Task: estimate the RPBE//rev-vdW-DF2 result for the SiH(ads) layer on ScSi(010) (Sc/Si-term., c < a < b) (1.16 nm² cell) (remark: not checked against measurements).
Answer: average formation energy per adsorbed species at 0.9 per square nanometre, relative to SiH4 and H2 in the gas phase -0.56 eV, average formation energy per adsorbed species at 3.4 per square nanometre, relative to SiH4 and H2 in the gas phase -0.32 eV, average formation energy per adsorbed species at 4.3 per square nanometre, relative to SiH4 and H2 in the gas phase -0.16 eV, average formation energy per adsorbed species at 6.9 per square nanometre, relative to SiH4 and H2 in the gas phase -0.05 eV, average formation energy per adsorbed species at 8.6 per square nanometre, relative to SiH4 and H2 in the gas phase 0.00 eV and average formation energy per adsorbed species at 10.3 per square nanometre, relative to SiH4 and H2 in the gas phase 0.05 eV

Task: estimate the rev-vdW-DF2 result for an adlayer of atomic P on Si-terminated hexagonal MoSi2(10-11) (1.07 nm² cell) (remark: not checked against measurements; at best metastable in rev-vdW-DF2).
Answer: average formation energy per adsorbed species at 16.9 per square nanometre, relative to PH3 and H2 in the gas phase -0.32 eV

Q: What does optB88-vdW//rev-vdW-DF2 give for an adlayer of MeCp on Al/Sc-terminated Al3Sc(111) (2.03 nm² cell) (remark: not checked against measurements)?
A: The average formation energy per adsorbed species at 0.5 per square nanometre, relative to CH4 and H2 in the gas phase is 4.82 eV, the average formation energy per adsorbed species at 1.0 per square nanometre, relative to CH4 and H2 in the gas phase is 4.86 eV, the average formation energy per adsorbed species at 1.5 per square nanometre, relative to CH4 and H2 in the gas phase is 4.89 eV and the average formation energy per adsorbed species at 2.0 per square nanometre, relative to CH4 and H2 in the gas phase is 4.94 eV.

Task: estimate the rev-vdW-DF2 result for an adsorbed (CH3)3CN layer on Mo–N-terminated β-phase Mo2N(001) (1.08 nm² cell) (remark: not checked against measurements).
Answer: ΔEf per adsorbate at θ = 0.9 nm⁻² (ref. CH4(g), NH3(g), H2(g)) 1.38 eV, ΔEf per adsorbate at θ = 1.9 nm⁻² (ref. CH4(g), NH3(g), H2(g)) 1.42 eV, ΔEf per adsorbate at θ = 2.8 nm⁻² (ref. CH4(g), NH3(g), H2(g)) 1.74 eV and ΔEf per adsorbate at θ = 3.7 nm⁻² (ref. CH4(g), NH3(g), H2(g)) 1.87 eV